Simulation summary

Li2PbGeCl6 (space group R3, no. 146) by HISS → elastic Debye temperature 157.8 K
MgCd2Be2Te5 (space group I-4m2) by GGA-PBEsol → elastic Debye temperature 205.4 K